Computed values

We ran rVV10 on SiBi$_4$Se$_7$ (P$\bar{3}$m1, no. 164) (remark: doubtful: the gap is so narrow that the bands may be inverted) and found that its direction-averaged hole mass m$_h$ (harmonic mean) is 0.151 mₑ. When Sr$_3$As$_2$ (Fdd2, no. 43) is calculated with r2SCAN, the volume is 36.9 Å^3/atom.